Computed values

Task: estimate the WC+SOC result for orthorhombic Ga1 In1 Sc1 Zn1 (space group Pmmm).
Answer: density of states within about 0.2 eV of the Fermi level 0.323 states/eV per atom and mean Fermi velocity 7.681 10⁵ m/s

Task: estimate the r2SCAN result for trigonal C4 Ta1 Ti2 W1 (space group P3m1).
Answer: density 9.745 g/cm³, mean distance to the nearest neighbour 2.196 Å, lattice constant a 2.999 Å, lattice constant c 11.12 Å and mean distance from the Ti site to its 6 nearest neighbours 2.219 Å